[r2SCAN+rVV10 on rescaled r2SCAN geometries] Ta2C [P-3m1], O trapped at a vacancy of Ta (remark: not checked against measurements): log₁₀ cv for 50% O trapping at 100 °C (cv in vacancies per host atom) = -21.2, log₁₀ cv for 50% O trapping at 400 °C (cv in vacancies per host atom) = -12.1, log₁₀ cv for 50% O trapping at 800 °C (cv in vacancies per host atom) = -7.8
[r²SCAN] hexagonal ZrB2 [P6/mmm], one O atom captured by the Zr monovacancy (remark: not checked against measurements): log₁₀ cv for 50% O trapping at 100 °C (cv in vacancies per host atom) = -24.0, log₁₀ cv for 50% O trapping at 400 °C (cv in vacancies per host atom) = -13.7, log₁₀ cv for 50% O trapping at 800 °C (cv in vacancies per host atom) = -8.9